When W2N (β, Fm-3m) is measured, the resistivity is 71 μΩ cm (298 K). We ran DFT (PBEsol) on ditungsten nitride (#58) and found that its ρ(300 K) is 31.0 μΩ-cm.